Calculated properties

Compound	Space group	Case	Method	Remark	Result
As3In4N	P-4m2	Si substitutional on N, 1 in 4	SOGGA	doubtful: it includes the strain energy of another functional's geometry	substitution energy E_sub 0.1 eV
PSi	-	As substitutional on Si in a sheet, 1 in 32	r2SCAN+rVV10	-	WF 4.6 eV
BaScCuTe3	P21/m	(110) surface, 7.6 Å film	SevenNet-l3i5+D3(BJ) (machine-learned potential)	-	surface energy 0.5 J m-2
AgGaTe2	P-4m2	Mg substitutional on Ag, 1 in 8	LDA	-	theoretical HOMO-LUMO energy gap ΔE_HL 0.000 eV